First-principles data

CsMn2SbBr2 (P222) / DFT (r2SCAN) / V/N 32.2 Å^3/atom
Y2NiIr (P2_1/m), (2 0 -1) surface, treated as non-magnetic / DFT (r2SCAN) / work function 3.05 eV
VMnCoGa (F-43m) / DFT (r2SCAN) / ρ_calc 7.93 g/cm³ / ΔE vs. competing phases 121 meV per atom / cohesive energy E_c 4.06 eV/atom / DOS at the Fermi level 0.44 per eV per atom
Ba3Sc2P4 (C2/c) / DFT (r2SCAN) / ρ_calc 3.72 g/cm³ / ΔE vs. competing phases 46 meV per atom / cohesive energy E_c 4.49 eV/atom
LiMgHf2Ir2AlSn (R3m), (01-18) surface / DFT (r2SCAN) (remark: may be polar) / surface energy per unit area 1.73 J m-2
BiSb2S5 (C2) / r²SCAN+rVV10 / formation energy -0.33 eV/atom
Ruddlesden-Popper Ba2SnO4 (I4/mmm) / G0W0@HSE06 / min. E_g^dir (G0W0, HSE06 start) 5.61 eV / smallest vertical gap relative to the band gap E_g, both from HSE06-based G₀W₀ 0.33 eV
TlFeO3 (R3m) / DFT (r2SCAN) / maximum on-site magnetic moment 3.70 μB / J_s 0.00 T / FM stabilisation energy against the most favourable competing order -238 meV per magnetic atom